BEEF-vdW gives the CrRuIrGa(110) surface (F-43m, no. 216) (4.2 Å thick film) (remark: not the ground state) a spin polarisation of the electronic states near the Fermi level of 25.26 % and a maximum site-projected spin moment of 0.675 μ_B.